Calculated properties

[r2SCAN with HSE06 band edges] Al7BN8 (Cm), Y_Al, ordered compound, not a random alloy, Wyckoff site 4b, 4 × N at d_avg = 1.90 Å (remark: the carriers may be the host's own; less sure for a partly filled d or f shell; the host's gap may be too narrow): (0/+2) level relative to the valence band maximum = 1.22 eV, (0/+2) level's depth below the conduction band minimum = 3.86 eV
[DFT (r2SCAN)] amorphous Ga2O3 (a-Ga2O3), O atom (bonded to 3 Ga; 2.67 Å from the defect) (the higher in shift of 2 such) at an O vacancy holding two H (charge 0; as two H on metals; the missing O was bonded to 3 Ga; nearest metals Ga at 1.8 Å, Ga at 1.8 Å, Ga at 2.5 Å, Ga at 3.1 Å and Ga at 3.5 Å) (remark: not checked against measurements; a learned potential made the glass; with the core hole its sign may differ): O 1s BE shift (initial state only) vs. mean O BE of the defect-free film = 0.50 eV, initial-state ΔBE(O 1s) vs. the same atom without the defect = 0.38 eV
[HSE06 on r2SCAN geometries] a-In–Ga–Zn–O with cation ratio In:Ga:Zn = 5:1:3, O atom (bonded to 2 In, 1 Ga and 1 Zn; 3.22 Å from the defect) at interstitial H (charge -1; as H on metal; nearest metals Zn at 1.7 Å, In at 2.0 Å, In at 3.0 Å, Zn at 3.1 Å and In at 3.5 Å) (remark: such values missed their lab check; a learned potential made the glass; usually not the lowest form at this charge): C_Q (e²qQ/h) of ¹⁷O = 2.11 MHz
[HSE06 at r2SCAN's lattice] alpha-aluminum oxide, F_O-C_Al pair, q = +2, point group C1: mean C–O distance (defect C to 3 O neighbours) = 1.292 angstrom, mean F–Al distance (defect F to 2 Al neighbours) = 1.862 angstrom
[hybrid DFT (HSE06)] wurtzite Al0.67Sc0.33N with Hf on 4.17% of the cation sites and C on 4.17% of the anion sites, stress-free, one quasi-random Al30Sc16Hf2C2N46 cell (remark: not checked against measurements): cell length a = 3.304 angstrom, c-axis length = 4.950 angstrom
[r2SCAN-D4//rev-vdW-DF2] sublimation Zn3(C6H12NO)3(Me)3(s) → Zn3(C6H12NO)3(Me)3(g) (C6H12NO has SMILES CC([O-])=NC(C)(C)C), molecular crystal, space group P-1, Z = 2 in the primitive cell (remark: the same calculation in rev-vdW-DF2 missed its lab check on differences between like compounds): electronic sublimation energy (no vibrational corrections) = 141.0 kJ mol⁻¹, Δ_subH at 298 K (approximated by static Δ_subE − 2RT) = 136.0 kJ mol⁻¹, dispersion component (D4) of the static energy of sublimation = 97.4 kJ mol⁻¹
[HSE06-D3(BJ)//r2SCAN+rVV10] hydroxylated monoclinic HfO2(-111), with 2.3 terminal OH, 2.3 bridging OH and 2.3 H2O per nm², reaction O-H* + SiMe3(NMe2) → O-SiMe3* + HNMe2 (first ligand exchange), 1.31 nm² surface cell: calculated thin-slab band gap including surface states before the reaction = 5.84 eV, highest occupied orbital energy E_HOMO of the unreacted slab (vacuum level at zero) = -7.30 eV, pre-reaction slab LUMO (vs. vacuum) = -1.46 eV, calculated gap between the highest occupied and lowest unoccupied levels of the thin slab at the transition state (surface states included) = 5.65 eV, calculated energy gap of the reacted thin slab including surface states once any gaseous product has left = 5.80 eV, highest occupied level of the slab relative to the vacuum level after the reaction and removal of any gaseous product = -7.02 eV
[DFT (r2SCAN)] self-trapped holes (a peroxide at charge +2) in amorphous In-Ga-Zn oxide (In:Ga:Zn = 3:2:1), on atoms within a few Å of an O site at the top of the valence band, originally bonded to Zn at 1.89 Å, Zn at 1.95 Å, In at 2.00 Å, Fermi level at the conduction band minimum, against the perfect film (remark: a learned potential made the glass; not checked against measurements, and a related check on crystals missed; one site in one model; the holes would rather be in the valence band): formation energy in charge state +2 = 2.93 eV
[DFT (r2SCAN)] reduced-density amorphous InGaZnO4 (ρ = 4.75 g cm⁻³), O atom (bonded to 2 Ga and 1 Zn; 2.70 Å from the defect) at interstitial H (charge -1; as H on metal; nearest metals In at 1.7 Å, Zn at 2.8 Å, Ga at 3.6 Å and Ga at 3.8 Å) (remark: not checked against measurements; a learned potential made the glass; usually not the lowest form at this charge; without the cell's charged background, about 0.2 eV higher per unit of positive charge; with the core hole its sign may differ): O 1s BE shift (initial state only) vs. mean O BE of the defect-free film = 0.40 eV, initial-state ΔBE(O 1s) vs. the same atom without the defect = -0.07 eV
[r2SCAN+rVV10 on r2SCAN geometries] initially clean Cu(111) with 13.7 H atoms added per nm², recoil ejection of Cu from the surface, kick along the outward normal to the Cu atom, which has 9 Cu-Cu and 3 Cu-H bonds to the surface and lies 0.79 Å below the highest atom, 0.66 nm² cell at 0 K (remark: the same calculation in r2SCAN missed its lab check on differences between elements' cohesive energies): frozen-geometry removal energy E_rem of neutral Cu = 5.50 eV
[r2SCAN+rVV10] polar o-phase (Pca21) Hf0.5Zr0.5O2 (111) film with 5 layers of metal ions and vacuum on both sides, polar axis c, Hf and Zr in alternate planes, with 1 × (3 O replaced by 2 N) on each face per 45 Å² cell (remark: not checked against measurements): cation interlayer relaxation Δd_1,2 vs. bulk (counted from the P+ surface) = -3.4 %, cation interlayer relaxation Δd_2,3 vs. bulk (counted from the P+ surface) = 1.6 %, cation interlayer relaxation Δd_3,4 vs. bulk (counted from the P+ surface) = 0.9 %, cation interlayer relaxation Δd_4,5 vs. bulk (counted from the P+ surface) = -2.9 %
[HSE06 + Boltzmann transport with a constant mean free path] BeAu2 (I4/mmm), r2SCAN-relaxed structure (remark: not checked against measurements): orbital contribution to the transverse MR ratio (3-axis avg., B·λ = 100 T·nm) = 1.3 %, orbital contribution to the transverse MR ratio (3-axis avg., B·λ = 1000 T·nm) = 28 %, longitudinal orbital magnetoresistance Δρ/ρ at Bℓ = 100 T nm, averaged over three axes = 0.45 %, longitudinal orbital magnetoresistance Δρ/ρ at Bℓ = 1000 T nm, averaged over three axes = 8.1 %
[HSE06-D3(BJ)//r2SCAN+rVV10] Si0.5Ge0.5(100)-(2×1):H surface (one H per dimer atom), reaction Si-H* + BCl3 → Si-BCl2* + HCl (ligand exchange on a hydrogen-ended surface), surface cell area 1.22 nm² (remark: not checked against measurements; one random arrangement of the alloy): reactant adsorption energy (negative if bound) = -0.38 eV, ΔE_rxn from the separated reactants to the separated products = 0.41 eV, reaction energy ΔE, separated reactants → adsorbed products (before desorption) = 0.21 eV, E_des of the gaseous product = 0.21 eV
[ωB97X-D3(BJ)] the transition state of the gas-phase silylation Rh(C2H4)2(acac) + SiH4 → Rh(C2H4)2(SiH3) + Hacac, singlet path, step 2 of 2; Hacac: acetylacetone (enol), acac: acetylacetonate: imaginary frequency ν‡ (absolute value) = 342 cm⁻¹, Rh–H bond length (additional bond between the reactants) = 1.60 angstrom, Mayer bond order for the additional inter-reactant Rh-H bond = 0.50, Hirshfeld partial charge summed over the first reactant's atoms = 0.09 e
[DFT (r2SCAN)] BaZn5 (Cmcm), r2SCAN structure, axes c < b < a: ballistic-limit conductance per cross-sectional area, current crossing the (111) plane = 0.417 ×10¹⁵ S/m²
[RPBE//r2SCAN+rVV10] α-cristobalite SiO2(101) with 4.9 single silanols per nm², reaction Si-O-H* + HfCl4 → Si-O-HfCl3* + HCl (next cycle's ligand exchange; following O-H* + SiCl4 → O-SiCl3* + HCl and then O-SiCl3* + H2O → O-SiCl2(OH)* + HCl and then O-SiCl2(OH)* + H2O → O-SiCl(OH)2* + HCl and then O-SiCl(OH)2* + H2O → O-Si(OH)3* + HCl; the grafted Si is bonded to one O of the surface), 1.63 nm² cell (remark: not checked against measurements): reactant adsorption energy (negative if bound) = -0.01 eV, ΔE_rxn from the separated reactants to the separated products = 0.11 eV, reaction energy ΔE, separated reactants → adsorbed products (before desorption) = 0.30 eV, E_des of the gaseous product = -0.18 eV